Computed values

clean Si(100)-p(2×2) with buckled dimers, Cl atom (bonded to Hf; one of 2 alike) of intact adsorbed HfCl4, adsorbed at an areal density of 0.85/nm² / r²SCAN ΔSCF on r²SCAN+rVV10 geometries (remark: not checked against measurements; at best metastable, as a reacted form is lower; less sure, as electrons probably drifted into a level that the hole pulls down) / Cl 2p3/2 binding energy minus that of Cl bonded to Hf in gaseous HfCl4: -2.33 eV / final-state effect on the Cl 2p3/2 core-electron binding energy shift from Cl bonded to Hf in gaseous HfCl4: -1.89 eV
amorphous Si3N4 (NH2: 4.3 nm⁻², NH: 4.3 nm⁻²), Cl atom (no bond to the surface; accepting 3 H bonds from N) of reacted HCl (split into Cl (with no bond to the surface) and H (on N)), adsorbed at an areal density of 0.86/nm² / PBEsol ΔSCF on r²SCAN+rVV10 geometries (remark: not checked against measurements; one small patch, and a learned potential made the glass; the surface is metastable, as it has a lower form; other products may be lower) / Cl 2p3/2 binding energy minus that of Cl bonded to H in gaseous HCl: -6.38 eV